Formula, System, Theory, Remark, O 1s XPS binding energy shift vs. the mean over O atoms in the defect-free film [eV]
a-InGaZnO₄ at a low density of 5.53 g/cm³, "O atom (neighbours Ga at 1.80 Å (which has 4 O), Zn at 2.06 Å (4 O), In at 2.17 Å (6 O)), melt-quench model no. 1, without defects", r²SCAN ΔSCF, not checked against measurements; a learned potential made the glass, 0.00